Simulation summary

HSE06 run on oxygen vacancy near the a-SiO2/a-InGaZnO4 interface, 6.4 Å deep in the a-InGaZnO4 layer measured from interface 1, bonded to 1 Ga, 1 In and 1 Zn (remark: one site in one model; one charge is only metastable; the glass itself may hold the carrier; a nearby site is lower; a lower state of another sort isn't counted; a lower structure may be missing; this method missed its lab check; includes rebonding) finished: vertical level above valence band of amorphous InGaZnO4 (charge +1 to +2) = 1.24 eV, relaxation energy after the vertical transition (charge +1 to +2) = 1.86 eV, mass-weighted displacement ΔQ between the charge states (+2/+1) = 15.5 amu^½ Å
HSE06 run on oxygen vacancy near the a-Al2O3/a-InGaZnO4 interface, z = 3.9 Å into a-InGaZnO4 (z = 0 at interface 2), bonding neighbors: 3 Ga, 1 Zn (remark: one site in one model; one charge is only metastable; not converged with the cell's size; an unsure charge correction; a lower structure may be missing; this method missed its lab check; includes rebonding) finished: vertical level above valence band of amorphous InGaZnO4 (charge +1 to +2) = 1.57 eV, relaxation energy after the vertical transition (charge +1 to +2) = 2.25 eV, mass-weighted displacement ΔQ between the charge states (+2/+1) = 20.0 amu^½ Å